Compound  experimental value  Theory  Computed min. direct gap [eV]
tetragonal AgGaS2  band gap 2.7 eV  SCAN0  3.148